Calculated properties

Formula  System  Functional  Remark  Result
solid Hf(C12H28N2Si2)2 (C12H28N2Si2 has SMILES C[Si](C)(C)[N-]C1CCCCC1[N-][Si](C)(C)C)  molecular crystal, space group P31, 3 formula units per primitive cell, hypothetical structure by analogy with the zirconium compound  rev-vdW-DF2  this method missed its lab check on differences between like compounds; this functional's sublimation energies depend on the pseudopotentials  static sublimation energy (no vibrations) 147.0 kJ/mol; sublimation enthalpy at 298 K (estimated as the static energy minus 2RT) 142.1 kJ/mol; energy to separate the crystal into unrelaxed molecules 150.5 kJ/mol; energy change of a free molecule on relaxing from its shape in the crystal -3.5 kJ/mol
solid Ni(thd)2(tmeda)  molecular crystal, space group P21/c, Z = 4 in the primitive cell  r2SCAN-D4//rev-vdW-DF2  the same calculation in rev-vdW-DF2 missed its lab check on differences between like compounds  static sublimation energy (no vibrations) 122.1 kJ/mol; sublimation enthalpy at 298 K (estimated as the static energy minus 2RT) 117.2 kJ/mol; D4 dispersion part of the static sublimation energy 93.1 kJ/mol
sublimation Zn2(C6H19N4Si)2(hmds)2(s) → Zn2(C6H19N4Si)2(hmds)2(g) (C6H19N4Si has SMILES CN(C)[Si]([NH-])(N(C)C)N(C)C)  molecular crystal, space group P21/c, Z = 2 in the primitive cell  r2SCAN+rVV10//rev-vdW-DF2  the same calculation in rev-vdW-DF2 missed its lab check on differences between like compounds  static sublimation energy (no vibrations) 203.0 kJ/mol; sublimation enthalpy at 298 K (estimated as the static energy minus 2RT) 198.1 kJ/mol
the sublimation 1/2 Sr2(C9H19N4)4(s) → SrC18H38N8(g) (C9H19N4 has SMILES CC(=CC(C)=NN(C)C)[N-]N(C)C)  molecular crystal, space group P21/c, 2 formula units per primitive cell  r2SCAN+rVV10//rev-vdW-DF2  the same calculation in rev-vdW-DF2 missed its lab check on differences between like compounds  static sublimation energy (no vibrations) 176.7 kJ/mol; sublimation enthalpy at 298 K (estimated as the static energy minus 2RT) 171.7 kJ/mol
sublimation 1/2 Al2(C8H18As)2(Et)4(s) → AlAsC12H28(g) (C8H18As has SMILES CC(C)(C)[As-]C(C)(C)C)  molecular crystal, sp. gr. P2/c, Z(primitive) = 2, assumed isotypic with the In analogue  r2SCAN-D4//rev-vdW-DF2  the same calculation in rev-vdW-DF2 missed its lab check on differences between like compounds  static sublimation energy (no vibrations) 176.9 kJ/mol; sublimation enthalpy at 298 K (estimated as the static energy minus 2RT) 172.0 kJ/mol
solid Mo(C11H19N2)4 (C11H19N2 has SMILES CC(C)(C)c1cc(C(C)(C)C)[n-]n1)  molecular crystal, space group C2/c, Z = 2 in the primitive cell  r2SCAN-D4//rev-vdW-DF2  the same calculation in rev-vdW-DF2 missed its lab check on differences between like compounds  static sublimation energy (no vibrations) 162.3 kJ/mol; sublimation enthalpy at 298 K (estimated as the static energy minus 2RT) 157.3 kJ/mol; D4 dispersion part of the static sublimation energy 128.9 kJ/mol
solid W(C11H19N2)2(NtBu)O (C11H19N2 has SMILES CC(C)(C)c1cc(C(C)(C)C)[n-]n1)  molecular crystal, sp. gr. P-1, Z(primitive) = 2, assumed isotypic with the Mo analogue  rev-vdW-DF2  this method missed its lab check on differences between like compounds; this functional's sublimation energies depend on the pseudopotentials  static sublimation energy (no vibrations) 160.5 kJ/mol; sublimation enthalpy at 298 K (estimated as the static energy minus 2RT) 155.5 kJ/mol; energy to separate the crystal into unrelaxed molecules 173.4 kJ/mol; energy change of a free molecule on relaxing from its shape in the crystal -12.9 kJ/mol
Fe(C11H16N)2(s)  crystalline molecular solid of P21212 symmetry, 2 formula units per primitive unit cell  rev-vdW-DF2  this method missed its lab check on differences between like compounds; this functional's sublimation energies depend on the pseudopotentials  static sublimation energy (no vibrations) 136.2 kJ/mol; sublimation enthalpy at 298 K 132.7 kJ/mol; energy to separate the crystal into unrelaxed molecules 143.2 kJ/mol; energy change of a free molecule on relaxing from its shape in the crystal -7.1 kJ/mol
the sublimation Hf2(thd)2(OiPr)6(s) → Hf2(thd)2(OiPr)6(g)  molecular crystal, space group P-1, 1 formula unit per primitive cell, an ordered model of a disordered crystal  rev-vdW-DF2  this method missed its lab check on differences between like compounds; this functional's sublimation energies depend on the pseudopotentials  static sublimation energy (no vibrations) 198.4 kJ/mol; sublimation enthalpy at 298 K 196.7 kJ/mol; energy to separate the crystal into unrelaxed molecules 209.0 kJ/mol; energy change of a free molecule on relaxing from its shape in the crystal -10.7 kJ/mol
solid Cr(C9H21OSi)4 (C9H21OSi has SMILES CC(C)(C)[Si](C)([O-])C(C)(C)C)  molecular crystal, SG C2/c, 2 f.u./primitive cell, disordered structure treated as ordered  r2SCAN+rVV10//rev-vdW-DF2  the same calculation in rev-vdW-DF2 missed its lab check on differences between like compounds  static sublimation energy (no vibrations) 192.4 kJ/mol; sublimation enthalpy at 298 K (estimated as the static energy minus 2RT) 187.4 kJ/mol
solid Gd(C5Me5)2(C6H8N) (C6H8N has SMILES Cc1ccc(C)[n-]1)  molecular crystal, sp. gr. P21/c, Z(primitive) = 4, assumed isotypic with the Y analogue  PBE0-D4//rev-vdW-DF2  the same calculation in rev-vdW-DF2 missed its lab check on differences between like compounds  static sublimation energy (no vibrations) 125.0 kJ/mol; sublimation enthalpy at 298 K (estimated as the static energy minus 2RT) 120.1 kJ/mol; D4 dispersion part of the static sublimation energy 145.4 kJ/mol
sublimation 1/2 Ti2(hmds)2(C3H9NSi)2(NMe2)2(s) → TiC11H33N3Si3(g) (C3H9NSi has SMILES C[Si](C)(C)[N-2])  molecular crystal, space group C2/c, Z = 2 in the primitive cell  PBE0-D4//rev-vdW-DF2  the same calculation in rev-vdW-DF2 missed its lab check on differences between like compounds  static sublimation energy (no vibrations) 242.0 kJ/mol; sublimation enthalpy at 298 K (estimated as the static energy minus 2RT) 237.0 kJ/mol
solid C6H18Cl2NSbSi2 (SMILES C[Si](C)(C)[N]([Sb]([Cl])[Cl])[Si](C)(C)C)  crystalline molecular solid of P32 symmetry, 9 formula units per primitive unit cell  PBE0-D4//rev-vdW-DF2  the same calculation in rev-vdW-DF2 missed its lab check on differences between like compounds  static sublimation energy (no vibrations) 97.6 kJ/mol; sublimation enthalpy at 298 K (estimated as the static energy minus 2RT) 92.7 kJ/mol; D4 dispersion part of the static sublimation energy 103.6 kJ/mol
solid Sm(diglyme)(hfac)3  molecular crystal, SG P21/c, 4 f.u./primitive cell, disordered structure treated as ordered  r2SCAN+rVV10//rev-vdW-DF2  the same calculation in rev-vdW-DF2 missed its lab check on differences between like compounds  static sublimation energy (no vibrations) 186.0 kJ/mol; sublimation enthalpy at 298 K (estimated as the static energy minus 2RT) 181.0 kJ/mol
solid Hg(C9H18NS2)2 (C9H18NS2 has SMILES CC(C)CN(CC(C)C)C(=S)[S-])  molecular crystal, space group C2/c, Z = 4 in the primitive cell  PBE0-D4//rev-vdW-DF2  the same calculation in rev-vdW-DF2 missed its lab check on differences between like compounds  static sublimation energy (no vibrations) 156.1 kJ/mol; sublimation enthalpy at 298 K (estimated as the static energy minus 2RT) 151.1 kJ/mol; D4 dispersion part of the static sublimation energy 175.7 kJ/mol